| formula | space group | system | theory | calculated widest gap near the Fermi level [eV] | calculated gap between filled and empty levels [eV] |
|---|---|---|---|---|---|
| AgSrSF | P4/nmm | - | DFT-PBEsol | 1.220 | 1.220 |
| magnesium dihydride (MgH2) | Imma | neutral hydrogen-site vacancy (2-fold site), supercell size: 72 atoms | DFT-PBE | 1.219 | 1.064 |
| Al2GaSb3 | Imm2 | selenium substituting for antimony (next to 2 Al and 2 Ga), 1 of 15 replaced | DFT-PBEsol | 0.598 | 0.000 |
| 2H-MoS2 | P63/mmc | under +2.4% of biaxial strain in the (0001) plane | PBE0@PBE | 1.763 | 1.763 |